At the r²SCAN level, an arsenic–arsenic defect pair (As_Ge–As_Ge) in argutite (GeO2) (charge 0, atom: As with 6 O at 1.77 to 1.89 Å, part of the defect) shows a Bader charge of As (ground state) of 2.79 e.

According to LAK with a full core hole on r2SCAN geometries, an O atom (neighbours Ga at 1.85 Å (which has 4 O), Ga at 1.88 Å (5 O), Ga at 1.93 Å (4 O); 2.61 Å from the defect) at an O vacancy (charge 0; the missing O was bonded to 2 Ga and 1 Zn; nearest metals Ga at 1.4 Å, Zn at 1.7 Å, Ga at 1.8 Å, Zn at 3.3 Å and Ga at 3.5 Å) in amorphous Ga-Zn oxide (Ga:Zn = 2:1) (1 eV broadening, energy scale calibrated to ZnO's measured peak) (remark: not checked against measurements; a learned potential made the glass) has a peak cross-section of the O K-edge absorption (1st of 3 peaks) of 1.07 Mb, a peak cross-section of the O K-edge absorption (2nd of 3 peaks) of 0.80 Mb and a peak cross-section of the O K-edge absorption (3rd of 3 peaks) of 0.72 Mb.

At the ωB97X-D3(BJ) level, the bimolecular gas-phase insertion step SiCl2 + ReCl5 → Re(SiCl3)Cl4 (remark: an atom bridges the metal and another atom in the product) shows a Hirshfeld charge on the Re in the product of 0.31 e and a Hirshfeld charge on the Si in the product of 0.27 e.

According to r2SCAN on r2SCAN+rVV10 geometries, a surface Ti atom (bonded to 5 N, and to Se of the adsorbate; 0.1 Å below the adsorbate-free surface's top heavy atom) beside intact adsorbed H2Se on bare TiN(100) (coverage 0.86 per nm²) has a Bader charge of Ti (ground state) of 1.80 e and a Bader charge of Ti (with the core hole, counting its charge) of 1.43 e.

According to r2SCAN+rVV10, a top Hf atom (originally bonded to 6 F) carrying 4 NMe2 (the surface has 4 F fewer) on glassy HfOF2 (1.39 nm² cell) (remark: one site of one small amorphous model) has a Bader charge of the Hf atom of 2.57 e, a total Bader charge of the ligands of -2.18 e, an outward displacement of the Hf atom of 0.28 Å, a length of the Hf atom's shortest bond to the surface of 1.99 Å and a number of the Hf atom's remaining bonds to the surface of 2.

According to r2SCAN-D4//ωB97X-D3(BJ), SnH(CH3)3 + BH3 → SnH2(CH3)2 + BH2CH3 (gas-phase ligand exchange) (remark: not checked against measurements) has a reaction enthalpy at 298 K of -36.6 kJ/mol.

At the r²SCAN level, a substitutional iridium impurity at the aluminum site in ordered Ga0.125Al0.875N in #8 (an ordered alloy, on the 4b site with 4 N neighbours at a mean 1.89 Å) (remark: the spin is unsure) shows a unpaired electrons (charge +2) of 0.0, a unpaired electrons (charge +1) of 1, a unpaired electrons (charge 0) of 2, a unpaired electrons (charge -1) of 3, a unpaired electrons (charge -3) of 1 and a local moment on the Ir atom (charge +1, in its PAW sphere) of 0.55 μB.

According to rev-vdW-DF2, the band of the symmetric Si-C stretch of CH3 bonded to Si (mixed with the symmetric Si-O stretch of O bonded to two Si; 4 modes per cell) on α-cristobalite SiO2(101) with 2.4 OSiMe3 and 2.4 OH per nm² (1.6 nm² cell) (remark: one of several forms of this termination) has a mean length of the stretching bonds of 1.871 Å.

At the r²SCAN level, a scandium–nitrogen defect pair (Sc_Ga–N_i) in wurtzite GaN (charge -1) shows a Bader charge of N (one atom 1.0 Å from the defect's centre) of -1.13 e, a Bader charge of N (one atom 1.5 Å from the defect's centre) of -1.14 e, a Bader charge of N (one atom 2.3 Å from the defect's centre) of -1.67 e, a Bader charge of Ga (one atom 2.4 Å from the defect's centre) of 1.67 e, a Bader charge of N (one atom 2.5 Å from the defect's centre) of -1.67 e and a Bader charge of Ga (one atom 2.6 Å from the defect's centre) of 1.60 e.

At the DFT-LDA level, wurtzite AlN with C on 2.08% of the anion sites and O on 2.08% of the anion sites (stress-free, Al48CN46O cell, lowest unconstrained path found for polarization reversal in 48 formula units) (remark: not checked against measurements) shows a switching barrier of 81.0 meV per formula unit.

According to PBEsol at r2SCAN's lattice, Hf on Y's site next to interstitial O in cubic Y2O3 in Ia-3 (charge -1, C1 symmetry, local vibrational mode: the 3rd highest of 3, mostly of atoms other than the defect's O) (remark: its lab check passed, but had no case like this; may lie within the host's longitudinal optical band) has a harmonic wavenumber of 604 cm-1.

According to PBEsol on rescaled r2SCAN geometries, the C-H complex (off-center substitutional C at the Ni site, interstitial H) in NiSi in #62 (MnP type structure, 96-site supercell, 1.08 Å apart, sharing 3 host neighbours, C beside 3 Si and 1 Ni, H beside 6 Si) (remark: not checked against measurements; may include binding to the vacancy beside C; the interaction reaches far, so further shells and periodic images may matter) has a binding energy (positive if they attract) of 0.869 eV.

At the HSE level, Ga on As's site next to Ga on As's site in zinc-blende GaAs in F-43m (charge -1, spin 1/2, about C1 symmetry, nucleus: As with 4 Ga at 2.45 to 2.49 Å, 4.14 Å from the atom with the most spin) (remark: sensitive to the k-mesh; the sign means little, as η is near 1) shows a quadrupole coupling eQVzz/h of ⁷⁵As of -16.5 MHz and a field-gradient asymmetry η of 0.93.

According to HSE, a substitutional carbon impurity at the zinc site in ordered Mg0.5Zn0.5Se in #115 (an ordered alloy) (remark: the host's gap may be too narrow) has a transition level above valence band (+2/+1) of 1.15 eV, a transition level below conduction band (+2/+1) of 1.79 eV, a transition level above valence band (+1/0) of 1.76 eV, a transition level below conduction band (+1/0) of 1.18 eV, a transition level above valence band (0/-1) of 2.12 eV and a transition level below conduction band (0/-1) of 0.82 eV.

At the binary-encounter-Bethe (BEB) theory on G0W0 levels//ωB97X-D3(BJ) level, gaseous Te(CF3) (name: (trifluoromethyl)tellurium) (remark: not checked against measurements) shows an electron-impact ionization rate coefficient (Maxwellian electrons, kT = 2 eV) of 3.8e-16 m³/s, an electron-impact ionization rate coefficient (Maxwellian electrons, kT = 3 eV) of 2.5e-15 m³/s, an electron-impact ionization rate coefficient (Maxwellian electrons, kT = 5 eV) of 1.4e-14 m³/s and an electron-impact ionization rate coefficient (Maxwellian electrons, kT = 10 eV) of 6.7e-14 m³/s.

According to HSE06-D3(BJ)//r2SCAN+rVV10, the reaction Cl(g) + H* → HCl(g) (abstraction by a radical) at a surface C atom on H-passivated diamond(001) (2×1) (1.01 nm² cell) (remark: r2SCAN+rVV10 missed its lab check on barriers; no saddle was found) has an activation barrier (from the adsorbed state) of 0.66 eV.